r2SCAN+D3(BJ) predicts that Hf2S4Br3Cl [P1] has a calculated electronic band gap of 1.9 eV. HSEsol predicts that LaTi2Ga2 [I4/mmm] (on the lattice of LaSc2Ga2) has a calculated electronic band gap of 0.0 eV. HSE12s+SOC predicts that BaInPt₄ [F-43m] has a calculated electronic band gap of 0.0 eV. r2SCAN predicts that NiSiV [P6₃/mmc] has a calculated electronic band gap of 0.0 eV.